{"formula": "MnSe (10-10)", "sg": "P63/mmc, #194", "case": "6.5 Å film", "xc": "DFT-PBEsol", "remark": "not the ground state", "mean distance to the nearest neighbour [Å]": 2.572, "distance between the film's outermost nuclei [Å]": 5.411, "shortest distance between two atoms [Å]": 2.571}
{"formula": "NbSe2", "sg": "P63/mmc, #194", "case": "nanosheet, 2 layers", "xc": "PBE+D3(BJ)", "mean distance to the nearest neighbour [Å]": 2.595, "height between the outermost atoms [Å]": 9.509, "mean spacing of the layers [Å]": 6.131}